Al1 As1, neutral antisite arsenic on the aluminum sublattice, As-rich environment, 32 atoms per supercell
functional: PBEsol+D3(BJ)
remark: doubtful: it includes the strain energy of another functional's geometry
formation enthalpy: 1.35 eV

antifluorite K<sub>2</sub>O (Fm-3m, #225), neutral potassium monovacancy, K-rich environment, 48 atoms per supercell
functional: DFT-PBE
remark: doubtful: it includes the strain energy of another functional's geometry
formation enthalpy: 1.45 eV

S7 Se1 W4 (P3m1, #156), neutral interstitial sulfur, 48 atoms per supercell, pure elements as reference
functional: PBE+D3(BJ)
formation enthalpy: 1.78 eV

GaAl6PAs6 (Imm2), neutral Ga interstitial, 28-atom cell, from the pure elements
functional: PBEsol+D3
remark: doubtful: it includes the strain energy of another functional's geometry
formation enthalpy: 2.36 eV

marcasite-type FeSe<sub>2</sub> (Pnnm, #58), neutral interstitial iron, Fe-rich environment, 24 atoms per supercell
functional: DFT-PBE
remark: doubtful
formation enthalpy: 1.84 eV

Hf3 O8 Ti1 (I-42m, #121), neutral hydrogen at an interstitial site, 24 atoms per supercell, pure elements as reference
functional: DFT-PBEsol
formation enthalpy: 1.95 eV

Ge2 O6 Sn1 (C2, #5), neutral oxygen monovacancy (site 3 of 3), 36 atoms per supercell, pure elements as reference
functional: DFT-r2SCAN
formation enthalpy: 3.40 eV

S1 Se3 Ta1 W1 (P3m1, #156), neutral tantalum monovacancy, 24 atoms per supercell, pure elements as reference
functional: PET-OMAD-S (machine-learned potential)
remark: doubtful: it includes the strain energy of another functional's geometry
formation enthalpy: 4.27 eV

pyrite CoS<sub>2</sub>, neutral cobalt monovacancy, Co-rich environment, 24 atoms per supercell
functional: DFT-PBEsol
formation enthalpy: 1.31 eV

WMo3Se2Te6, neutral W-on-Te antisite (site 3 of 6) in a sheet, 24-atom cell, from the pure elements
functional: DFT-r2SCAN
remark: doubtful: it includes the strain energy of another functional's geometry
formation enthalpy: 3.87 eV

Br1 S1 Sb1 (Pnma, #62), neutral antisite sulfur on the bromine sublattice, 24 atoms per supercell, pure elements as reference
functional: DFT (LDA)
remark: doubtful: it includes the strain energy of another functional's geometry
formation enthalpy: 2.13 eV

Ga3AlN4 (Cmm2), neutral Al vacancy, under +1% of biaxial strain in the (110) plane, 32-atom cell, from the pure elements
functional: DFT (LDA)
formation enthalpy: 9.81 eV

Cd1 S3 Zn2 (P3m1, #156), neutral sulfur monovacancy (next to 3 Cd and 1 Zn), 24 atoms per supercell, pure elements as reference
functional: PET-OMat-S (machine-learned potential)
formation enthalpy: 2.07 eV

Sb4 Se1 Te5 (P1, #1), neutral antimony monovacancy (site 3 of 4), 30 atoms per supercell, pure elements as reference
functional: PET-OMAD-S+D3(BJ) (machine-learned potential)
formation enthalpy: 1.11 eV

Ga1 P1, neutral gallium monovacancy, P-rich environment, 32 atoms per supercell
functional: LAK
remark: doubtful: it includes the strain energy of another functional's geometry
formation enthalpy: 4.03 eV

Ge6 Si1 Sn1 (P3m1, #156), neutral tin monovacancy, 32 atoms per supercell, pure elements as reference
functional: DFT-PBE
remark: doubtful: it includes the strain energy of another functional's geometry
formation enthalpy: 1.11 eV

Ir1 La1 Si3 (I4mm, #107), neutral iridium monovacancy, 45 atoms per supercell, pure elements as reference
functional: optB86b-vdW
remark: doubtful: it includes the strain energy of another functional's geometry
formation enthalpy: 3.65 eV

La1 O1 Sb1 Zn1 (P4/nmm, #129), neutral zinc monovacancy, 32 atoms per supercell, pure elements as reference
functional: PET-OMAD-S+D3(BJ) (machine-learned potential)
formation enthalpy: 0.65 eV

O7 Sc1 Si2 Y1 (C2, #5), neutral interstitial oxygen, 33 atoms per supercell, pure elements as reference
functional: DFT-PBE
formation enthalpy: 1.74 eV

Se1 Te1 Zn2 (R3m, #160), neutral antisite zinc on the selenium sublattice, 28 atoms per supercell, pure elements as reference
functional: DFT (LDA)
remark: doubtful: it includes the strain energy of another functional's geometry
formation enthalpy: 4.14 eV

Ga4 In1 P5 (Cm, #8), neutral phosphorus monovacancy (site 3 of 5), 30 atoms per supercell, pure elements as reference
functional: DFT-PBE
remark: doubtful: it includes the strain energy of another functional's geometry
formation enthalpy: 2.88 eV

Al2 Cu1 Rh1 (Pmm2, #25), neutral rhodium monovacancy (site 3 of 3), 24 atoms per supercell, pure elements as reference
functional: DFT-PBEsol
formation enthalpy: 2.02 eV

Mo3 S3 Te5 W1 (Cm, #8), neutral molybdenum monovacancy (site 1 of 3), 24 atoms per supercell, pure elements as reference
functional: rev-vdW-DF2
remark: doubtful: it includes the strain energy of another functional's geometry
formation enthalpy: 3.44 eV

Ga3 Mg1 (P6<sub>3</sub>/mmc, #194), neutral magnesium monovacancy, Mg-rich environment, 24 atoms per supercell
functional: BLYP
remark: doubtful: it includes the strain energy of another functional's geometry
formation enthalpy: -0.53 eV